DFT results

| Compound | Space group | Theory | Energy of mixing ΔE_mix (reference states: Fe3Ge and Fe3Si, both in space group Fm-3m) [meV per atom] |
|---|---|---|---|
| Fe12SiGe3 | Pm-3m | PBEsol | 1.278 |